Calculated properties

Within r2SCAN+rVV10 on rescaled rev-vdW-DF2 geometries, Pt in place of one Si atom 3.0 Å below the Co/Si-terminated CoSi(100) surface (remark: the same calculation in rev-vdW-DF2 missed its lab check on pure metals; the slab may have a lower magnetic state) is found to have a segregation energy E_seg with respect to the same type of site at a depth of 4.4 Å (negative if this site is favoured) of -0.08 eV.
The band of the Sb-H stretch of SbH2 bonded to Si (the lower in wavenumber of 2 such; one mode per cell) at the reacting site after the step SbH3(g) → SbH2* + H* (at the two atoms of one dimer (bare Si and bare Si)) on bare Si(001) slab with the (2×1) reconstruction (A_cell = 2.4 nm²) was studied in PBEsol (remark: the product may have lower forms), where its average interatomic distance in the bonds that stretch equals 1.750 angstrom.
the surface reaction cyclo[CCCCHCHCH](a) → CCHCHCHCC(a) on the Ir(111) facet was studied in r2SCAN+rVV10//rev-vdW-DF2 (remark: not checked against measurements), where its ΔE_rxn (species adsorbed separately) equals -0.90 eV.
Within rev-vdW-DF2, Ni(cyclo[CCHCHCHCH])(NO) adsorbed on Ni-terminated δ-Ni2Si(100) (axes b < a < c) (remark: this method missed its lab check) is found to have an E_form (ref. Ni(s), CH4(g), NH3(g), H2O(g), H2(g)) of 7.36 eV.
Within optB88-vdW//r2SCAN+rVV10, the reaction OH* + H2 → H* + H2O on amorphous MoO3, OH coverage 4.1 nm⁻² (native MoOx model) (slab cell with a surface area of 1.46 nm²) (remark: r2SCAN+rVV10 missed its lab check on barriers; a higher saddle may lie on the way; a lower path may exist; one patch of a glass that a learned potential made) is found to have a ΔE‡ (from the adsorbed state) of 1.36 eV and an energy of the transition state with respect to the separated reactants of 1.22 eV.
Within RPBE + harmonic transition-state theory on rescaled r2SCAN geometries and vibrations, migration of the Cl interstitial in PtAl2 (platinum dialuminide) (space group Fm-3m, No. 225) (P_HCl = P_H2 = 1 bar, hypothetical dilute solution with compound formation suppressed) (remark: not checked against measurements; a lower, broken-up form of the interstitial isn't counted; an unconverged hop may be higher; the barrier differs much at the rougher settings that chose the path) is found to have a log₁₀ of the permeability Φ (atoms m⁻¹ s⁻¹) at 100 °C of -31.9, a log₁₀ of the permeability Φ (atoms m⁻¹ s⁻¹) at 400 °C of -9.7 and a log₁₀ of the permeability Φ (atoms m⁻¹ s⁻¹) at 800 °C of 0.7.
the Si–N bond-breaking reaction between HF2⁻ and a cluster mimicking silicon nitride (Si(NH2)2F-NHSiH3) under aqueous conditions (associative pathway, 3 additional explicit waters, etchant concentration 1 mol/L) was studied in PBE0-D3(BJ)/SMD//B3LYP-D4 (remark: this method missed its lab check), where its free energy of the pre-reaction complex with respect to the isolated reactants at 25 °C equals 19.6 kJ/mol, its relative Gibbs energy of TS1 (Si-F formation, 25 °C, separated reactants taken as zero) equals 42.4 kJ/mol, its ΔG for forming the first intermediate, an adduct, from the separate reactants at 25 °C equals -31.0 kJ/mol, its Gibbs free energy of TS2 (Si–F bond formation) relative to the separated reactants at 25 °C equals 26.0 kJ/mol, its Gibbs energy ΔG of the 2nd intermediate (addition complex) relative to the infinitely separated reactants at 25 °C equals -4.7 kJ/mol and its ΔG‡ for H transfer via TS3 measured from the separated reactants at 25 °C equals 7.7 kJ/mol.
the gas-phase dissociative electron attachment e⁻ + ReO3Me → ReO2Me⁻ + O was studied in r2SCAN-D4//ωB97X-D3(BJ) (remark: not checked against measurements), where its thermodynamic threshold energy at 0 K equals 4.94 eV.
Within r2SCAN ΔSCF on r2SCAN+rVV10 geometries, a surface N atom (bonded to 2 H and 2 Si; donating 2 H bonds to N; 1.4 Å below the adsorbate-free surface's top heavy atom) beside the adsorbed product of the step N-WF5* + NH3 → N-WF4(NH2)* + HF (earlier: WF6 binds at N-H and loses F as HF) on β-Si3N4(0001) (6.0 NH2/nm², 6.0 NH/nm²) (surface coverage 0.67 nm⁻²) (remark: its lab check passed, but had no case like this; the product may have lower forms) is found to have a N 1s BE (vs. E_vac of the adsorbate-free surface, one-point calibration to experiment) of 403.10 eV, a N 1s BE shift from the substrate signal of 2.68 eV, a N 1s BE shift from the substrate line (initial-state part only) of 2.15 eV and a ΔBE_final(N 1s) vs. substrate peak of 0.53 eV.
the dissociation of adsorbed CH2NC into adsorbed CHNC and H on Mo(111) was studied in RPBE//rev-vdW-DF2 (remark: not checked against measurements), where its ΔE_rxn (species adsorbed separately) equals -0.40 eV.
Within RPBE-D3//r2SCAN+rVV10, adsorbed SiH2Cl2 on clean MgO(100) (molecularly adsorbed at 0.71 per nm²) (remark: not checked against measurements; a bond of the surface opens) is found to have an adsorption energy (negative if bound) of -1.42 eV.
Within transition-state theory on RPBE with PBEsol's prefactor, a single Rh adatom at an A-type step on Rh(111) with 50% Zn in the edge row, at every other site (remark: the same calculation in r2SCAN+rVV10 missed its lab check on barriers; the added element's arrangement is assumed) is found to have a terrace hopping rate per path at 25 °C of 1.1e+10 s⁻¹ and a terrace hopping rate per path at 100 °C of 3.2e+10 s⁻¹.
a free-standing (001) film of 2 cation layers cut from polar orthorhombic (Pca21) HfO2 (polar axis c, 1×2 cell, with 1 × (O²⁻ added on the positive face and O²⁻ taken off on the negative face) per 52 Å² cell, faces named by its polarization as cut) was studied in r2SCAN+rVV10 (remark: not checked against measurements; the film left that phase as it relaxed, and what it became depends on the search), where its effective coordination number (ECoN) of cation layer 1 from the positive polar face equals 4.9 and its effective coordination number (ECoN) of cation layer 2 from the positive polar face equals 4.9.
Within transition-state theory with Eckart tunneling on ωB97M-V//ωB97X-D3(BJ), the exchange reaction MoF6(g) + SiH2I2(g) → MoF5I(g) + SiH2FI(g) (remark: not checked against measurements) is found to have a log10 of the high-pressure-limit rate constant (cm³ molecule⁻¹ s⁻¹) at 100 °C of -28.9, a log10 of the high-pressure-limit rate constant (cm³ molecule⁻¹ s⁻¹) at 200 °C of -25.9, a log10 of the high-pressure-limit rate constant (cm³ molecule⁻¹ s⁻¹) at 300 °C of -24.0 and a log10 of the high-pressure-limit rate constant (cm³ molecule⁻¹ s⁻¹) at 400 °C of -22.6.
Within LAK on r2SCAN geometries, an H atom (of a hydroxyl; nearest O at 1.002 and 1.57 Å; its O has Zn at 2.01 Å (which has 4 O), In at 2.17 Å (5 O), In at 2.30 Å (6 O)) at interstitial H (charge +1; as a hydroxyl; nearest metals Zn at 2.2 Å, Ga at 2.5 Å, In at 2.7 Å, In at 2.7 Å and In at 2.7 Å) in In-Ga-Zn oxide (amorphous, 5:1:3 metal atomic ratio) (remark: such values missed their lab check, which had only other elements; a learned potential made the glass; the structure isn't a minimum in HSE06) is found to have a ²H QCC (C_Q) of 0.185 MHz and a quadrupole asymmetry parameter η of 0.03.
An Ag interstitial in α-quartz silicon dioxide (space group P3221, No. 154) (total magnetic moment 1 μB for q = +2 and 0 μB for q = +1) was studied in HSE06, where its (2+/+) thermodynamic transition level above the valence band edge equals 0.19 eV and its (2+/+) thermodynamic transition level below the conduction band edge equals 7.64 eV.
Within RPBE on rescaled rev-vdW-DF2 geometries, C in place of one N atom 4.3 Å below the TiN(100) surface (remark: the same calculation in rev-vdW-DF2 missed its lab check on pure metals) is found to have a substitution energy (C taken from gaseous CH4 minus 2 H2, N returned to gaseous NH3 minus 3/2 H2) of 1.68 eV.
Within scalar-relativistic r2SCAN, a two-atom system of uncharged Br and Cd in free space (lowest electronic state located, positive if the negative end points away from Cd) is found to have a dipole at 0.7 Å internuclear separation of -1.68 D, a dipole at 0.8 Å internuclear separation of -1.60 D, a dipole at 0.9 Å internuclear separation of -1.31 D, a dipole at 1 Å internuclear separation of -1.19 D, a dipole at 1.1 Å internuclear separation of -0.99 D and a dipole at 1.2 Å internuclear separation of -0.79 D.
the gas-phase dissociative electron attachment e⁻ + SiH(NMe2)2 → SiH(NMe2)⁻ + NMe2 was studied in CCSD(T)//ωB97X-D3(BJ) (remark: not checked against measurements), where its thermodynamic threshold energy at 0 K equals 2.13 eV.
An O atom (bonded to 1 In and 2 Ga; 2.68 Å from the defect) at an O vacancy holding one H (charge -1; as H on metal; the missing O was bonded to 2 In and 1 Zn; nearest metals In at 1.9 Å, In at 2.0 Å, In at 2.6 Å, Ga at 3.2 Å and Ga at 3.3 Å) in amorphous InGaZnO4 (cooled at 270 K/ps) was studied in r2SCAN (remark: such values missed their lab check; a learned potential made the glass; metals trap two of the electrons, and in HSE06 such forms are almost never as stable as charge +1; includes a lasting rearrangement of the glass), where its C_Q (e²qQ/h) of ¹⁷O equals 4.98 MHz and its quadrupole asymmetry parameter η equals 0.66.
Within harmonic transition-state theory on rev-vdW-DF2, *Ru(CH2CHCH2) + *O → *Ru(CH2CHCH) + *OH on Ru(0001) (remark: this method missed its lab check on barriers) is found to have a log10 of the forward rate constant in site⁻¹ s⁻¹ at 200 °C and unit coverages of -3.0, a log10 of the forward rate constant in site⁻¹ s⁻¹ at 300 °C and unit coverages of -0.3, a log10 of the forward rate constant in site⁻¹ s⁻¹ at 400 °C and unit coverages of 1.5 and a log10(k_rev/s⁻¹) at 300 °C, per site at unit coverages of 3.7.
a 5-layer stack of BN in Ab Bc Ab Ca Ab stacking (stacking sequence read from the bottom up, capital letters denote anions) was studied in HSE06 on r2SCAN+rVV10 geometries (remark: not checked against measurements), where its highest valence-band energy minus the top-side vacuum energy, at 0.95 of the way from the Γ point to the K point equals -6.554 eV, its proportion of the valence-band-edge state localised in layer 1 from the bottom equals 0.00 %, its proportion of the valence-band-edge state localised in layer 2 from the bottom equals 0.00 %, its proportion of the valence-band-edge state localised in layer 3 from the bottom equals 8 %, its proportion of the valence-band-edge state localised in layer 4 from the bottom equals 76 % and its proportion of the valence-band-edge state localised in layer 5 from the bottom equals 16 %.
cleavage of free PtCl2(CO)2⁺ into PtCl(CO)2 and Cl with the charge retained on the Cl fragment was studied in ωB97M-V//ωB97X-D3(BJ) (remark: not checked against measurements), where its energy of dissociation at 0 K equals 6.60 eV.
Within rev-vdW-DF2, W(CH3)/t-WSi2(112) (Si-terminated) (remark: this method missed its lab check) is found to have an E_form (ref. W(s), CH4(g), H2(g)) of 0.99 eV.